crystal	case	theory	remark	potential step ΔV at 10×10¹³ cm⁻² hole doping [mV]	potential step ΔV at 3×10¹³ cm⁻² hole doping [mV]	potential step ΔV at 1×10¹³ cm⁻² hole doping [mV]	electrostatic potential step without doping [mV]	potential step ΔV at 1×10¹³ cm⁻² electron doping [mV]	potential step ΔV at 3×10¹³ cm⁻² electron doping [mV]
a CuInP2S6-type monolayer of CuBiP2Se6 in its polar form	the polar form is taken with its dipole pointing up, doped by two symmetric gates, carriers at 300 K, atoms held fixed, steps are vacuum above minus below, each extrapolated to the plane midway between the outermost atoms	LDA	not checked against measurements	301.2	319.1	323.0	324.6	312.8	301.9